First-principles data

At the DFT (r2SCAN) level, Cu₃CrS₄ (I4̄2m) shows a shortest Cr–S bond length of 2.20 Å and a shortest Cu–S bond length of 2.27 Å.
At the r2SCAN+rVV10 level, La2PtP (R-3m) shows a shortest La–P bond length of 3.00 Å and a shortest La–Pt bond length of 3.01 Å.
At the DFT (r2SCAN) level, ScRhGaAl₄ (P4/mmm) shows a shortest Rh–Al bond length of 2.49 Å, a shortest Ga–Al bond length of 2.89 Å and a shortest Sc–Al bond length of 2.89 Å.
According to DFT (r2SCAN), Y₂ZnIn₃ (Fmmm) has a shortest Zn–In bond length of 2.66 Å and a shortest Y–In bond length of 3.26 Å.
At the DFT (r2SCAN) level, LaYMo₂Si₂C (Cm) shows a shortest Mo–C bond length of 2.02 Å, a shortest Mo–Si bond length of 2.53 Å, a smallest silicon–silicon separation d_min of 2.55 Å, a shortest Y–C bond length of 2.60 Å and a shortest La–C bond length of 2.74 Å.
According to DFT (r2SCAN), Ba₆InGe₂ (Immm) has a smallest germanium–germanium separation d_min of 2.60 Å, a shortest Ba–Ge bond length of 3.28 Å and a shortest Ba–In bond length of 3.65 Å.
According to DFT (r2SCAN), CaMg₂Zn (P4/nmm) has a shortest Mg–Zn bond length of 2.85 Å and a shortest Ca–Zn bond length of 3.09 Å.
According to r2SCAN+rVV10, Ca8As5At (I-4) has a shortest Ca–As bond length of 2.89 Å and a shortest Ca–At bond length of 3.22 Å.
According to r2SCAN+rVV10, KCd4SbP2 (R-3m) has a shortest Cd–P bond length of 2.57 Å, a shortest Cd–Sb bond length of 2.90 Å and a shortest K–P bond length of 3.36 Å.
At the DFT (r2SCAN) level, LaNiSb (P6₃/mmc) shows a shortest Ni–Sb bond length of 2.54 Å and a shortest La–Ni bond length of 3.32 Å.
At the DFT (r2SCAN) level, La2Cu3Si (Fmmm) shows a shortest Cu–Si bond length of 2.39 Å and a shortest La–Cu bond length of 3.16 Å.
At the DFT (r2SCAN) level, Ca₅Zn₂Ga (I4/mcm) shows a smallest zinc–zinc separation d_min of 2.41 Å, a shortest Ca–Zn bond length of 3.11 Å and a shortest Ca–Ga bond length of 3.24 Å.
According to DFT (r2SCAN), MgFeIr₆ (P4/mmm) has a shortest Fe–Ir bond length of 2.68 Å, a smallest iridium–iridium separation d_min of 2.68 Å and a shortest Mg–Ir bond length of 2.71 Å.
According to r2SCAN+rVV10, Sr₅YTe₆ (C2/m) has a shortest Y–Te bond length of 3.15 Å and a shortest Sr–Te bond length of 3.27 Å.
At the r2SCAN+rVV10 level, Se₂O₂F₂ (C2) shows a shortest Se–O bond length of 1.65 Å and a shortest Se–F bond length of 1.80 Å.
At the r2SCAN+rVV10 level, C₄H₁₀Al₃FNO₁₃P₃ (P1̄) shows a shortest N–H bond length of 1.03 Å, a shortest H–C bond length of 1.09 Å, a shortest C–O bond length of 1.42 Å, a shortest P–O bond length of 1.50 Å, a shortest Al–O bond length of 1.71 Å and a shortest Al–F bond length of 1.85 Å.